Simulation summary

AlCpI adsorbed on Al-terminated NiAl(100) was studied in rev-vdW-DF2 (remark: an adsorbate's ring lies on the surface, and has nearly left its metal; some starts fell apart, so it may be short-lived), where its nearest-neighbour distance from adsorbate Al to surface Al equals 2.55 Å, its nearest surface Al distance from adsorbate C equals 2.03 Å, its nearest surface Al distance from adsorbate I equals 2.81 Å, its d_Al–C of the adsorbed species equals 1.98 Å, its longest C–C bond in the adsorbed species equals 1.57 Å and its d_Al–I of the adsorbed species equals 2.74 Å.